When monoclinic Ti<sub>4</sub>Nb<sub>2</sub>Bi intermetallic [C2] is calculated with r²SCAN, the formation enthalpy is 0.0 eV per atom.
When monoclinic cesium potassium palladium fluoride (Cs<sub>2</sub>KPd<sub>3</sub>F<sub>12</sub>) [C2] is calculated with r²SCAN, the formation enthalpy is -2.1 eV per atom.
When PdZnInGa [I4mm] is calculated with r²SCAN, the formation enthalpy is -0.3 eV per atom.
We ran r²SCAN on Mn2P2S7 [C2] and found that its formation enthalpy is -0.6 eV per atom.
We ran r²SCAN+rVV10 on monoclinic rubidium silver neptunium telluride (Rb<sub>2</sub>Ag<sub>2</sub>NpTe<sub>4</sub>) [C2/m] and found that its formation enthalpy is -0.9 eV per atom.
When KErTe4 [P4/nbm] is calculated with r²SCAN+rVV10, the formation enthalpy is -1.1 eV per atom.
We ran r²SCAN on Cs2RbIF6 [P-1] and found that its formation enthalpy is -2.4 eV per atom.
We ran r²SCAN on trigonal RuRh intermetallic [P-3m1] and found that its formation enthalpy is 0.0 eV per atom.
When tetragonal zirconium chromium antimonide (Zr<sub>10</sub>CrSb<sub>5</sub>) [I422] is calculated with r²SCAN, the formation enthalpy is -0.7 eV per atom.
We ran r²SCAN on hexagonal Hf<sub>4</sub>C<sub>2</sub>BiTe [P-6m2] and found that its formation enthalpy is -0.8 eV per atom.
When cubic Ca<sub>2</sub>PtAu intermetallic [Fm-3m] is calculated with r²SCAN, the formation enthalpy is -0.9 eV per atom.
We ran r²SCAN on trigonal Rb<sub>3</sub>Nd(BO<sub>3</sub>)<sub>2</sub> [P-3m1] and found that its formation enthalpy is -2.6 eV per atom.
When monoclinic K<sub>2</sub>USb<sub>2</sub>Se<sub>6</sub> [C2/m] is calculated with r²SCAN+rVV10, the formation enthalpy is -1.0 eV per atom.
We ran r²SCAN+U on cubic radium magnesium neptunium oxide (Ra<sub>2</sub>MgNpO<sub>6</sub>) [Fm-3m] and found that its formation enthalpy is -3.1 eV per atom.
We ran r²SCAN on orthorhombic Ta<sub>6</sub>Mo<sub>5</sub>Ir intermetallic [Immm] and found that its formation enthalpy is -0.3 eV per atom.
We ran r²SCAN on Sr2ErReO6 [Fm-3m] and found that its formation enthalpy is -2.9 eV per atom.